[B3LYP-D4/C-PCM] aqueous cleavage of the Hf-O bond of Hf(OH)3-OZr(OH)3 (a cluster model of doped or mixed HfO2) by OH⁻, hydrolysis reaction, 3 additional explicit waters, etchant concentration 1 mol/L (remark: this method missed its lab check; the metal has fewer neighbors than in many solids, so may react far more easily than its film; the metal may hold too few waters; ωB97M-V's barriers on metals are below measured ones; forms with a further bridge, which can be much lower, were left out): ΔG(lower → upper point) at T = 25 °C using the barrier-determining pair from ωB97M-V = 44.5 kJ mol⁻¹
[scalar-relativistic ωB97M-V] gallium–bismuth neutral-atom pair in isolation, lowest-energy state found, classical scattering from the repulsive branch, as a function of c.m. collision energy (remark: not checked against measurements): momentum-transfer cross section at 100 eV = 4.86 Å², momentum-transfer cross section at 300 eV = 3.18 Å², momentum-transfer cross section at 1000 eV = 1.82 Å², momentum-transfer cross section at 3000 eV = 1.00 Å²
[DFT (r2SCAN)] Si3Ge:Al (P-4m2, [Al] = 7.5×10²⁰ cm⁻³, 6.25% of Ge sites), ordered alloy supercell, periodic charge-neutral doping, pristine r2SCAN lattice constants, SOC not included (remark: the same calculation in HSE06 missed its lab check): calculated energy gap change of the dopant-free host with an equal number of holes in a homogeneous neutralizing background = 0.016 eV, hole optical mass in the jellium-doped pure host at equal carrier density = 0.345 m_e, unscreened ħω_p (undoped host, same hole concentration in jellium) = 1.74 eV
[ωB97M-V//r²SCAN+rVV10] SiF4 adsorbed at the bare (10-10) facet of AlN, adsorbed without dissociation, 1.08/nm² (remark: not checked against measurements; at best metastable, as a reacted form is lower in r2SCAN+rVV10): adsorbate binding energy E_b (more negative = stronger binding) = -0.77 eV
[r²SCAN-D4//ωB97X-D3(BJ)] gas-phase ion-pair formation e⁻ + SnH2Ph → SnHPh⁺ + H⁻ + e⁻ (remark: not checked against measurements): 0 K thermochemical limit for the reaction = 9.03 eV
[harmonic transition-state theory on rev-vdW-DF2] reaction CF3C(O)2CHC(CF3)O* → hfac* + O* on Ru(0001), hfac: hexafluoroacetylacetonate (remark: this method missed its lab check on barriers): lg(k_fwd/s⁻¹) at 200 °C = 10.6, lg(k_fwd/s⁻¹) at 300 °C = 11.0, lg(k_fwd/s⁻¹) at 400 °C = 11.3, log10 of the reverse rate coefficient in s⁻¹ per surface site at 300 °C, for unit coverages of the reacting species = 0.0
[ωB97M-V//r²SCAN+rVV10] 5-coordinated surface site of GaF3 (01-12), reaction Ga(CH3)* + F* + CH4(g) → Ga(CH3)2* + HF(g) at a top Ga atom (originally bonded to 5 F), surface area of 2.01 nm² per cell (remark: not checked against measurements; a state may be metastable): energy change on ligand uptake = 1.89 eV
[rev-vdW-DF2//r²SCAN+rVV10] 2×1-reconstructed Si0.5Ge0.5(100) surface, one H per dimer atom, etch step (*Ge)GeH3 + H(g) → *Ge• + GeH4(g) (H• breaking the last Ge-Ge back bond; once the site has reacted with 2 H2), surface area of 1.22 nm² per cell (remark: not checked against measurements; one random arrangement of the alloy): ΔE_r from isolated reactants to desorbed products = -1.58 eV
[TASK] S-decorated O vacancy near the interface of amorphous SiO2 on amorphous InGaZnO4, 0.8 Å deep in a-InGaZnO4, measured from interface 1 (remark: one site in one model; a metastable level in HSE06; the glass itself may hold the carrier; the same calculation in HSE06 missed its lab check): ε(+3/+2) − E_VBM, a-InGaZnO4 = 0.74 eV, ε(+1/0) − E_VBM, a-InGaZnO4 = 0.28 eV
[ωB97M-V//ωB97X-D3(BJ)] gas-phase dissociation CoCp(CO)2⁻ → Co(CO)2⁻ + Cp (remark: not checked against measurements; unsure, as CCSD(T) disagrees; the double hybrid and the other functionals disagree; spin-contaminated; a ground state's spin is unsure): D(0 K) = 3.18 eV
[rev-vdW-DF2//r²SCAN+rVV10] ZrCl4 bound to hydroxylated bixbyite-phase In2O3(111), areal density of bridging OH 3.4/nm², adsorbed without dissociation, 0.56/nm² (remark: not checked against measurements; at best metastable, as a reacted form is lower in r2SCAN+rVV10; a bond of the surface opens): adsorbate binding energy E_b (more negative = stronger binding) = -2.34 eV
[rev-vdW-DF2//r²SCAN+rVV10] α-cristobalite SiO2(101) with 4.9 single silanols per nm², reaction O-SiH3* + H → O-SiH2* + H2 (hydrogen abstraction by a radical; following O-H* + SiH3(NiPr2) → O-SiH3* + HNiPr2; the grafted Si is bonded to one O of the surface), 1.63 nm² cell (remark: not checked against measurements): transition-state energy above the adsorbed reactants = 0.00 eV, energy of the transition state with respect to the infinitely separated reactants = -0.09 eV, E_a,rev (from adsorbed products) = 0.72 eV, overall barrier height including desorption, max(E_j − E_i) over all states i and later states j = 0.07 eV
[scalar-relativistic r²SCAN] xenon–rhenium neutral-atom pair in isolation, lowest electronic state found, head-on collision, vs. center-of-mass energy (remark: not checked against measurements; lacks spin-orbit coupling, which matters here): minimum interatomic separation R_min in a collision at 1 eV = 2.564 Å, minimum interatomic separation R_min in a collision at 3 eV = 2.223 Å, minimum interatomic separation R_min in a collision at 10 eV = 1.882 Å, minimum interatomic separation R_min in a collision at 30 eV = 1.591 Å, minimum interatomic separation R_min in a collision at 100 eV = 1.287 Å
[DFT (r2SCAN)] amorphous multicomponent oxide with In, Ga and Zn cations in a mole ratio of 4:2:3, 15 O atoms (those within 4 Å of the defect) at an O vacancy holding one H (charge -1; as H on metal; the missing O was bonded to 2 In and 1 Zn; nearest metals In at 1.7 Å, In at 2.1 Å, Zn at 2.1 Å, In at 3.4 Å and In at 3.5 Å) (remark: not checked against measurements; a learned potential made the glass; metals trap two of the electrons, and in HSE06 such forms are almost never as stable as charge +1; without the cell's charged background, about 0.2 eV higher per unit of positive charge): average O 1s XPS binding-energy shift (initial-state approximation, referenced to the same atoms without the defect) = -0.08 eV
[rev-vdW-DF2] Mo(cyclo[CCHCHCHCH]) adsorbed on Mo/N-terminated β-Mo2N(001) (remark: this method missed its lab check): formation energy w.r.t. Mo(s) + CH4(g) + H2(g) = 5.57 eV
[DLPNO-CCSD(T)/CBS//B3LYP-D4 plus ωB97M-V/SMD solvation] splitting of the silicon–chlorine bond of SiH2(SiH3)–Cl (a cluster mimicking silicon etched with a halogen) by solvent water with assistance from HF, 3 additional explicit water molecules, 1 M etchant, associative mechanism (remark: this method missed its lab check): free energy of the pre-reaction complex with respect to the isolated reactants at 25 °C = 33.0 kJ mol⁻¹, free energy of the adduct intermediate relative to the isolated reactants at 25 °C = 29.6 kJ mol⁻¹, ΔG(TS2, Si–Cl cleavage + H transfer) vs. separated reactants at 25 °C = 43.6 kJ mol⁻¹, free energy of the product complex with respect to the isolated reactants at 25 °C = 20.1 kJ mol⁻¹
[LC-ωPBE-D3(BJ)/SMD//B3LYP-D4] wet-etch step in which aqueous H3PO4 cleaves the Si-H bond on silicon (modeled as the cluster Si(SiH3)3-H), 3 additional explicit water molecules, 1 M etchant, direct pathway without adduct formation (remark: this method missed its lab check; the change with temperature is unreliable): log10 of the per-bond transition state theory rate in s⁻¹ at 80 °C in 1 M etchant = -5.5, log10 of the per-bond transition state theory rate in s⁻¹ at 160 °C in 1 M etchant = -3.7
[HSE06 on r²SCAN+rVV10 geometries] TiO2 in the α-PbO2 structure with 3 Ti replaced by Zr in a cell of 8 formula units, single stress-free SQS cell, P1 (remark: not checked against measurements; the α-PbO2-type cell's phonons weren't tested): calculated bandgap energy = 4.57 eV
[optB88-vdW//rev-vdW-DF2] reaction Ti(N(CH3)2)* → Ti* + N(CH3)2* on Si-terminated C49-TiSi2(021) (axes a < c < b) (remark: the same calculation in rev-vdW-DF2 missed its lab check): forward barrier E_a,fwd, referenced to the adsorbed reactant = 1.42 eV
[r²SCAN+rVV10//rev-vdW-DF2] the reaction Ta(NH3)I4* → TaI4* + NH3* on N-terminated ε-TaN(10-11) (remark: this method puts whole depositions too far uphill): reaction energy for separately adsorbed reactants and products = -0.57 eV
[PBEsol on r²SCAN geometries] tungsten [Im-3m], Co substituting for W at the unstable stacking fault for 1/2[11-1] slip on (112) (remark: not checked against measurements; the reference site may not be converged; this method finds another magnetic state): ΔE_seg (site adjacent to the fault plane, nearest position, negative = segregation favored) = -1.014 eV
[DD-r²SCAN] 4H-SiC [P63mc], Au on Si's site, in its lowest form at each charge (remark: not checked against measurements): trap level E_t − E_v (0/1+) = 0.67 eV, dε(+1/0)/dP, referenced to the VBM = 5 meV/GPa, rate of change with pressure of E_C − E_T for the (+1/0) level = -2 meV/GPa
[transition-state theory on r²SCAN+rVV10] isolated Cu adatom on two pseudomorphic Ru layers grown on Cu(111) (remark: not checked against measurements; the adatom is partly embedded, or the surface buckles under it; probably depends on the cell's size; the slab's magnetism may be an artefact; the added element's arrangement is assumed; the prefactor is assumed, and may be tenfold off): adatom hop rate per path along the easy diffusion direction at 25 °C = 690 s⁻¹, adatom hop rate per path along the easy diffusion direction at 100 °C = 86000 s⁻¹, adatom hop rate per path along the easy diffusion direction at 250 °C = 2.3e+07 s⁻¹, adatom hop rate per path along the easy diffusion direction at 400 °C = 5.5e+08 s⁻¹
[DFT (LDA)] 3-layer H-MoTe2 slab in the AbA/CaC/AbA configuration, stacking written from the bottom layer up, anion sites capitalized (remark: not checked against measurements): vacuum-aligned VBM (upper-side vacuum) = -5.060 eV, CBM energy referenced to the top-surface vacuum level = -4.198 eV
[scalar-relativistic PBE0] palladium–lutetium neutral-atom pair in isolation, ΔE = E_pair − ΣE_atom, lowest electronic state identified (remark: not checked against measurements): interatomic potential at 1.4 Å = 29.95 eV, interatomic potential at 1.5 Å = 17.22 eV, interatomic potential at 1.6 Å = 9.181 eV, interatomic potential at 1.8 Å = 1.010 eV, interatomic potential at 2 Å = -2.049 eV, interatomic potential at 2.2 Å = -3.018 eV
[ωB97M-V/C-PCM//B3LYP-D4] Si–O bond cleavage in SiH2(OSiH3)–OSiH3 (hydrogen silsesquioxane cluster model) by HF with H3O⁺ in aqueous solution, 3 extra explicit H2O, [preassociated etchant] = 1 M, associative mechanism (remark: this method missed its lab check): free energy of the pre-reaction complex with respect to the isolated reactants at 25 °C = 40.9 kJ mol⁻¹, ΔG_TS1 vs. isolated reactants (Si–F bond making plus 2 H transfers, T = 25 °C) = 75.1 kJ mol⁻¹, G(first intermediate, adduct) − G(separated reactants) at 25 °C = 69.0 kJ mol⁻¹, Gibbs energy ΔG of the 2nd intermediate (addition complex) relative to the infinitely separated reactants at 25 °C = 39.7 kJ mol⁻¹, ΔG(separated reactants → TS3, 25 °C) for Si–O cleavage coupled with 3 H transfers = 68.8 kJ mol⁻¹, free energy of the product complex with respect to the isolated reactants at 25 °C = 21.9 kJ mol⁻¹
[PBEsol (partly with r²SCAN force constants) + T-matrix and Boltzmann transport] diamond (carbon), substitutional N atom, net charge -1 per defect, number density 1 x 10^20/cm^3, scattering by free charge carriers excluded (remark: the same calculation in r2SCAN missed its lab check on dopants that give free carriers; from a small supercell, whose images affect the defect strongly): mean defect-induced phonon scattering rate at 4 THz = 0.22 ns⁻¹, mean defect-induced phonon scattering rate at 6 THz = 1.3 ns⁻¹, mean defect-induced phonon scattering rate at 8 THz = 5.1 ns⁻¹, mean defect-induced phonon scattering rate at 12 THz = 54 ns⁻¹, mean defect-induced phonon scattering rate at 16 THz = 110 ns⁻¹, mean defect-induced phonon scattering rate at 24 THz = 68 ns⁻¹
[HSE06 on r²SCAN geometries] one extra Co atom in 7% F fluorosilicate glass (SiOF), q = +1, midgap Fermi level, mean over the most stable site in each supercell (remark: not checked against measurements; the glass is a bond-switching model): formation energy with μ_Co set to the energy of an isolated Co atom = -1.78 eV
[B2GP-PLYP-D3(BJ)//ωB97X-D3(BJ)] the gas-phase ion-pair formation e⁻ + RhMe(CO)2 → RhMe(CO)⁻ + CO⁺ + e⁻ (remark: not checked against measurements): 0 K thermochemical limit for the reaction = 14.13 eV
[hybrid DFT (HSE06)] interstitial H near the interface of Si4O5N2 on Si(001), 8.2 Å into the Si from interface 2, bonded to 2 Si at charge +1, bonded to 1 Si at charge -1 (remark: one site in one model; this method missed its lab check): effective correlation energy U (negative for negative-U behavior), charge state 0 = -0.15 eV
[PBE0-D3(BJ)//ωB97X-D3(BJ)] gas-phase dissociation BMe(NMe3) → B(NMe3) + CH3 (remark: not checked against measurements): energy required to break the bond at T = 0 K = 3.47 eV
[r²SCAN with semicore states] amorphous multicomponent oxide with In, Ga and Zn cations in a mole ratio of 2:1:2, O atom (bonded to 1 In, 1 Ga and 1 Zn at 1.89 to 2.10 Å), defect-free, melt-quenched sample 2 (remark: such values missed their lab check; a learned potential made the glass): nuclear quadrupole coupling constant C_Q of ¹⁷O = 5.57 MHz